Calculated properties

ZnGa2SnN4 (I-4) by HISS => theoretical band gap 2.91 eV